DFT results

r²SCAN (VASP, relaxed) run on a-Ti0.50(Si,Ge)0.50/Si0.5Ge0.5 contact sample no. 10 with P_Ge at film site no. 11 (6 Ti + 2 Si coordination) finished: segregation energy ΔE_seg vs. bulk = -1.46 eV, change in n-type Schottky barrier height = -0.011 eV, ΔV on dopant incorporation = -3.52 Å³
HSE06 (VASP, unrelaxed, k points: 2) run on arsenic dopant replacing silicon at site 1 of atomic plane 5 (coordinated by 4 Si) at the interface between silicon and amorphous Ti0.50Si0.50, sample 11 finished: segregation energy ΔE_seg vs. bulk = -0.24 eV, change in n-type Schottky barrier height = -0.747 eV
HSE06 with spin–orbit coupling run on B for Si in plane 4 (site 8, with 4 Si as neighbours) at a contact of amorphous Ti0.50Si0.50 on Si, wide sample 7 finished: segregation energy ΔE_seg vs. bulk = -0.66 eV, change in n-type Schottky barrier height = 0.378 eV
r²SCAN (VASP, unrelaxed, k points: 2) run on As_Si at the a-Ti0.62(Si,Ge)0.38/Si0.5Ge0.5 contact (sample 2, plane 2, site 3, neighbors: 1 Ti, 2 Ge, 2 Si) finished: segregation energy ΔE_seg vs. bulk = -0.55 eV, change in n-type Schottky barrier height = -0.230 eV
r²SCAN (VASP, relaxed, k points: 3) run on Si0.5Ge0.5 contacted by amorphous Ti0.50(Si,Ge)0.50 with boron substituted for germanium at site 5 of the film (adjacent to 2 Ti, 2 Ge and 2 Si, wide sample 9) finished: segregation energy ΔE_seg vs. bulk = 0.07 eV, change in n-type Schottky barrier height = -0.001 eV, ΔV on dopant incorporation = -13.8 Å³
HSE06 with spin–orbit coupling run on substitutional Ga on Si site 1 (4 Si neighbors) in the film of the amorphous Ti0.33Si0.67/Si contact (sample 4) finished: segregation energy ΔE_seg vs. bulk = -1.10 eV, change in n-type Schottky barrier height = 0.270 eV
HSE06 with spin–orbit coupling run on P_Si defect with 1 Ti and 2 Si in its coordination shell at site 5 in plane 1 of the Si/a-Ti0.50Si0.50 junction (wide sample 5) finished: segregation energy ΔE_seg vs. bulk = -1.15 eV, change in n-type Schottky barrier height = 0.001 eV